Computed values

[r2SCAN] Ag2AuZn2 (Immm): volume-specific absorption cross-section σ_abs/V of a small sphere in H₂O (400–700 nm) = 18 μm²/μm³, volume-specific absorption cross-section σ_abs/V of a small sphere in H₂O (700–1350 nm) = 2.5 μm²/μm³
[r2SCAN] Zr₃ZnGa₃ (No. 12): volume-specific absorption cross-section σ_abs/V of a small sphere in H₂O (400–700 nm) = 15 μm²/μm³, volume-specific absorption cross-section σ_abs/V of a small sphere in H₂O (700–1350 nm) = 6.2 μm²/μm³
[r2SCAN] CaCuAl6 (P4/mmm): volume-specific absorption cross-section σ_abs/V of a small sphere in H₂O (400–700 nm) = 7.9 μm²/μm³, volume-specific absorption cross-section σ_abs/V of a small sphere in H₂O (700–1350 nm) = 4.7 μm²/μm³
[r2SCAN] BaCa₂LaPt (No. 123): volume-specific absorption cross-section σ_abs/V of a small sphere in H₂O (400–700 nm) = 33 μm²/μm³, volume-specific absorption cross-section σ_abs/V of a small sphere in H₂O (700–1350 nm) = 8.2 μm²/μm³
[r2SCAN] Mg₃Au₂Zn₂ (No. 65): volume-specific absorption cross-section σ_abs/V of a small sphere in H₂O (400–700 nm) = 12 μm²/μm³, volume-specific absorption cross-section σ_abs/V of a small sphere in H₂O (700–1350 nm) = 1.9 μm²/μm³
[r2SCAN] LaMg4Cu2 (P42/mnm): volume-specific absorption cross-section σ_abs/V of a small sphere in H₂O (400–700 nm) = 20 μm²/μm³, volume-specific absorption cross-section σ_abs/V of a small sphere in H₂O (700–1350 nm) = 4.0 μm²/μm³
[r2SCAN] Ti₂TaCu (No. 123): volume-specific absorption cross-section σ_abs/V of a small sphere in H₂O (400–700 nm) = 16 μm²/μm³, volume-specific absorption cross-section σ_abs/V of a small sphere in H₂O (700–1350 nm) = 3.9 μm²/μm³
[r2SCAN] Fe₇Al₂ (No. 164): volume-specific absorption cross-section σ_abs/V of a small sphere in H₂O (400–700 nm) = 17 μm²/μm³, volume-specific absorption cross-section σ_abs/V of a small sphere in H₂O (700–1350 nm) = 5.8 μm²/μm³
[r2SCAN+rVV10] La₄RuBi₂ (No. 139): volume-specific absorption cross-section σ_abs/V of a small sphere in H₂O (400–700 nm) = 13 μm²/μm³, volume-specific absorption cross-section σ_abs/V of a small sphere in H₂O (700–1350 nm) = 7.5 μm²/μm³
[r2SCAN+rVV10] SrSn2Se4 (Cmcm): volume-specific absorption cross-section σ_abs/V of a small sphere in H₂O (400–700 nm) = 7.5 μm²/μm³, volume-specific absorption cross-section σ_abs/V of a small sphere in H₂O (700–1350 nm) = 7.0 μm²/μm³
[r2SCAN] MgNi₃N (No. 221): volume-specific absorption cross-section σ_abs/V of a small sphere in H₂O (400–700 nm) = 18 μm²/μm³, volume-specific absorption cross-section σ_abs/V of a small sphere in H₂O (700–1350 nm) = 9.8 μm²/μm³
[r2SCAN] Pd8SnGe2 (Immm): volume-specific absorption cross-section σ_abs/V of a small sphere in H₂O (400–700 nm) = 20 μm²/μm³, volume-specific absorption cross-section σ_abs/V of a small sphere in H₂O (700–1350 nm) = 4.4 μm²/μm³
[r2SCAN] Lu3Ru2Pd (P4/mmm): volume-specific absorption cross-section σ_abs/V of a small sphere in H₂O (400–700 nm) = 21 μm²/μm³, volume-specific absorption cross-section σ_abs/V of a small sphere in H₂O (700–1350 nm) = 5.7 μm²/μm³
[r2SCAN] La₂AlGe₂ (No. 12): volume-specific absorption cross-section σ_abs/V of a small sphere in H₂O (400–700 nm) = 14 μm²/μm³, volume-specific absorption cross-section σ_abs/V of a small sphere in H₂O (700–1350 nm) = 5.8 μm²/μm³
[r2SCAN] SrCuGa3 (Cmcm): volume-specific absorption cross-section σ_abs/V of a small sphere in H₂O (400–700 nm) = 19 μm²/μm³, volume-specific absorption cross-section σ_abs/V of a small sphere in H₂O (700–1350 nm) = 5.1 μm²/μm³
[r2SCAN] Cs4NaAu3 (Pmm2): volume-specific absorption cross-section σ_abs/V of a small sphere in H₂O (400–700 nm) = 21 μm²/μm³, volume-specific absorption cross-section σ_abs/V of a small sphere in H₂O (700–1350 nm) = 11 μm²/μm³
[r2SCAN] Ni3Pt2 (I4/mmm): volume-specific absorption cross-section σ_abs/V of a small sphere in H₂O (400–700 nm) = 14 μm²/μm³, volume-specific absorption cross-section σ_abs/V of a small sphere in H₂O (700–1350 nm) = 2.7 μm²/μm³
[r2SCAN] ThIrBC (No. 129): volume-specific absorption cross-section σ_abs/V of a small sphere in H₂O (400–700 nm) = 12 μm²/μm³, volume-specific absorption cross-section σ_abs/V of a small sphere in H₂O (700–1350 nm) = 5.4 μm²/μm³
[r2SCAN] Ba₅Zn₄Ga (No. 123): volume-specific absorption cross-section σ_abs/V of a small sphere in H₂O (400–700 nm) = 36 μm²/μm³, volume-specific absorption cross-section σ_abs/V of a small sphere in H₂O (700–1350 nm) = 7.3 μm²/μm³
[r2SCAN] Cu₁₅Zn₄In (No. 123): volume-specific absorption cross-section σ_abs/V of a small sphere in H₂O (400–700 nm) = 27 μm²/μm³, volume-specific absorption cross-section σ_abs/V of a small sphere in H₂O (700–1350 nm) = 0.67 μm²/μm³
[r2SCAN] Y₂PtIn₈ (No. 123): volume-specific absorption cross-section σ_abs/V of a small sphere in H₂O (400–700 nm) = 13 μm²/μm³, volume-specific absorption cross-section σ_abs/V of a small sphere in H₂O (700–1350 nm) = 4.1 μm²/μm³
[r2SCAN] Ca₂NiP (No. 38): volume-specific absorption cross-section σ_abs/V of a small sphere in H₂O (400–700 nm) = 23 μm²/μm³, volume-specific absorption cross-section σ_abs/V of a small sphere in H₂O (700–1350 nm) = 7.3 μm²/μm³
[r2SCAN] Ca₄Pt₃ (No. 166): volume-specific absorption cross-section σ_abs/V of a small sphere in H₂O (400–700 nm) = 21 μm²/μm³, volume-specific absorption cross-section σ_abs/V of a small sphere in H₂O (700–1350 nm) = 7.1 μm²/μm³
[r2SCAN] Ba₃Mg₈Zn₃ (No. 71): volume-specific absorption cross-section σ_abs/V of a small sphere in H₂O (400–700 nm) = 22 μm²/μm³, volume-specific absorption cross-section σ_abs/V of a small sphere in H₂O (700–1350 nm) = 4.8 μm²/μm³
[r2SCAN] K₃Hg₄ (No. 71): volume-specific absorption cross-section σ_abs/V of a small sphere in H₂O (400–700 nm) = 25 μm²/μm³, volume-specific absorption cross-section σ_abs/V of a small sphere in H₂O (700–1350 nm) = 26 μm²/μm³
[r2SCAN] Mg6Ag10In (P-31m): volume-specific absorption cross-section σ_abs/V of a small sphere in H₂O (400–700 nm) = 15 μm²/μm³, volume-specific absorption cross-section σ_abs/V of a small sphere in H₂O (700–1350 nm) = 2.1 μm²/μm³
[r2SCAN] LaWN₃ (No. 38): volume-specific absorption cross-section σ_abs/V of a small sphere in H₂O (400–700 nm) = 4.2 μm²/μm³, volume-specific absorption cross-section σ_abs/V of a small sphere in H₂O (700–1350 nm) = 2.8 μm²/μm³
[r2SCAN] Sr2YPd9 (R-3m): volume-specific absorption cross-section σ_abs/V of a small sphere in H₂O (400–700 nm) = 18 μm²/μm³, volume-specific absorption cross-section σ_abs/V of a small sphere in H₂O (700–1350 nm) = 4.8 μm²/μm³
[r2SCAN] Y₈Si₅As (No. 82): volume-specific absorption cross-section σ_abs/V of a small sphere in H₂O (400–700 nm) = 17 μm²/μm³, volume-specific absorption cross-section σ_abs/V of a small sphere in H₂O (700–1350 nm) = 5.2 μm²/μm³
[r2SCAN] MgNiP (No. 62): volume-specific absorption cross-section σ_abs/V of a small sphere in H₂O (400–700 nm) = 12 μm²/μm³, volume-specific absorption cross-section σ_abs/V of a small sphere in H₂O (700–1350 nm) = 12 μm²/μm³
[r2SCAN] Ti2Zn5Si (Pbam): volume-specific absorption cross-section σ_abs/V of a small sphere in H₂O (400–700 nm) = 15 μm²/μm³, volume-specific absorption cross-section σ_abs/V of a small sphere in H₂O (700–1350 nm) = 6.2 μm²/μm³
[r2SCAN] Bi₂ZnF₁₁ (No. 72): volume-specific absorption cross-section σ_abs/V of a small sphere in H₂O (400–700 nm) = 5.7 μm²/μm³, volume-specific absorption cross-section σ_abs/V of a small sphere in H₂O (700–1350 nm) = 17 μm²/μm³